Task: estimate the r²SCAN+rVV10//rev-vdW-DF2 result for SiClCH3(ads) → CH3(ads) + SiCl(ads) on Ni(111) (remark: not checked against measurements).
Answer: ΔE_rxn (species adsorbed separately) 0.15 eV